Calculated properties

We ran DFT-r2SCAN on orthorhombic HfAg2CaF8 in Pmmm, orthorhombic and found that its gap slope with pressure is -4.0 meV/GPa, its calculated gap slope with log volume is 0.31 eV, its calculated least direct gap slope with log volume is 0.35 eV and its hydrostatic bulk modulus is 78.1 GPa.

When monoclinic Sn2ZnF6 in P21/c, monoclinic is calculated with DFT-r2SCAN, the gap slope with pressure is -121 meV/GPa, the calculated gap slope with log volume is 1.20 eV, the calculated least direct gap slope with log volume is 0.13 eV and the hydrostatic bulk modulus is 9.9 GPa.